Computed values

hydrogen-free a-SiOC containing 9 at.% carbon (Si42C10O64 cell), reaction Si-C + H2S → Si-SH + H-C of one molecule with one Si-C bond, at one 1.94 Å bond picked for a low transition state, with the attacked Si bonded to 3 O and 1 C, and the leaving C to 4 Si at angles of 106°, 110° and 114° to the bond by r2SCAN+rVV10 (remark: this method missed its lab check on reaction energies; the glass is a bond-switching model) => ΔG of reaction at 25 °C, 1 bar per gas 0.37 eV, ΔG of reaction at 400 °C, 1 bar per gas 1.02 eV, ΔG of reaction at 900 °C, 1 bar per gas 1.85 eV
Si40C44H60 model of a-SiC:H at 42 at% H, reaction Si-Si + HBr → Si-Br + H-Si of one molecule with one Si-Si bond, at one 2.31 Å bond picked as typical, with the attacked Si bonded to 1 H, 2 C and 1 Si, and the leaving Si to 2 C and 2 Si at angles of 103°, 113° and 114° to the bond by r2SCAN+rVV10 (remark: this method missed its lab check on reaction energies; the glass is a bond-switching model) => ΔG of reaction at 25 °C, 1 bar per gas 1.39 eV, ΔG of reaction at 400 °C, 1 bar per gas 1.99 eV, ΔG of reaction at 900 °C, 1 bar per gas 2.77 eV
amorphous ZnSnO3 network, reaction Sn-O + H2O → Sn-OH + H-O of one molecule with one Sn-O bond, at one 2.03 Å bond picked as typical, with the attacked Sn bonded to 6 O, and the leaving O to 1 Zn and 2 Sn at angles of 106° and 128° to the bond by r2SCAN+rVV10 (remark: this method missed its lab check on reaction energies; a learned potential made the glass; other bonds change too; the search is unsure in glasses with a metal; the molecule falls apart with no barrier; the attacked bond doesn't fully break) => ΔG of reaction at 25 °C, 1 bar per gas 1.15 eV, ΔG of reaction at 400 °C, 1 bar per gas 1.82 eV, ΔG of reaction at 900 °C, 1 bar per gas 2.69 eV
amorphous CaMgSi2O6 network, reaction Si-O + NH3 → Si-NH2 + H-O of one molecule with one Si-O bond, at one 1.62 Å bond picked for a low transition state, with the attacked Si bonded to 4 O, and the leaving O to 1 Si, 2 Mg and 1 Ca at angles of 77°, 96° and 147° to the bond by r2SCAN+rVV10 (remark: this method missed its lab check on reaction energies; a learned potential made the glass; other bonds change too; the search is unsure in glasses with a metal; the attacked bond doesn't fully break) => ΔG of reaction at 25 °C, 1 bar per gas 1.33 eV, ΔG of reaction at 400 °C, 1 bar per gas 1.99 eV, ΔG of reaction at 900 °C, 1 bar per gas 2.84 eV
a-SiO_x with x = 1.5 (simulation cell: Si44O66), reaction Si-O + NH3 → Si-NH2 + H-O of one molecule with one Si-O bond, at one 1.63 Å bond picked for a low product, with the attacked Si bonded to 4 O, and the leaving O to 2 Si at an angle of 153° to the bond by r2SCAN+rVV10 (remark: this method missed its lab check on reaction energies; the glass is a bond-switching model) => ΔG of reaction at 25 °C, 1 bar per gas 0.50 eV, ΔG of reaction at 400 °C, 1 bar per gas 1.09 eV, ΔG of reaction at 900 °C, 1 bar per gas 1.83 eV
amorphous Ta3N5 network, reaction Ta-N + H2 → Ta-H + H-N of one molecule with one Ta-N bond, at one 2.18 Å bond picked as typical, with the attacked Ta bonded to 6 N, and the leaving N to 3 Ta at angles of 92° and 95° to the bond by r2SCAN+rVV10 (remark: this method missed its lab check on reaction energies; a learned potential made the glass; other bonds change too; the search is unsure in glasses with a metal; the attacked bond doesn't fully break) => ΔG of reaction at 25 °C, 1 bar per gas 1.15 eV, ΔG of reaction at 400 °C, 1 bar per gas 1.67 eV, ΔG of reaction at 900 °C, 1 bar per gas 2.38 eV
amorphous InGaZnO4 network, reaction Zn-O + HBr → Zn-Br + H-O of one molecule with one Zn-O bond, at one 1.97 Å bond picked for a low product, with the attacked Zn bonded to 4 O, and the leaving O to 2 Zn and 2 In at angles of 84°, 113° and 166° to the bond by r2SCAN+rVV10 (remark: this method missed its lab check on reaction energies; a learned potential made the glass; other bonds change too; the search is unsure in glasses with a metal; the molecule falls apart with no barrier; the attacked bond doesn't fully break) => ΔG of reaction at 25 °C, 1 bar per gas -0.32 eV, ΔG of reaction at 400 °C, 1 bar per gas 0.30 eV, ΔG of reaction at 900 °C, 1 bar per gas 1.11 eV
amorphous Ta2O5 network, reaction Ta-O + HCl → Ta-Cl + H-O of one molecule with one Ta-O bond, at one 1.93 Å bond picked as typical, with the attacked Ta bonded to 5 O, and the leaving O to 2 Ta at an angle of 135° to the bond by r2SCAN+rVV10 (remark: this method missed its lab check on reaction energies; a learned potential made the glass; other bonds change too; the search is unsure in glasses with a metal; the molecule falls apart with no barrier; the attacked bond doesn't fully break) => ΔG of reaction at 25 °C, 1 bar per gas 1.82 eV, ΔG of reaction at 400 °C, 1 bar per gas 2.43 eV, ΔG of reaction at 900 °C, 1 bar per gas 3.21 eV